Calculated properties

An ordered alloy with nitrogen at a site fraction x = 1/8 on the phosphorus sublattice of InP (space group F4̄3m) (charge-neutral In₈P₇N cell with F4̄3m symmetry, under [111] uniaxial tensile stress, remaining stresses zero) was studied in r2SCAN meta-GGA, where its distance between the In-N neighbours that the load stretches most (at 0% tensile strain) equals 2.284 Å, its distance between the In-N neighbours that the load stretches most (at 1% tensile strain) equals 2.300 Å, its distance between the In-N neighbours that the load stretches most (at 2.5% tensile strain) equals 2.320 Å, its distance between the In-N neighbours that the load stretches most (at 5% tensile strain) equals 2.356 Å, its distance between the In-N neighbours that the load stretches most (at 7.5% tensile strain) equals 2.430 Å and its distance between the In-N neighbours that the load stretches most (at 8.8% tensile strain) equals 2.504 Å.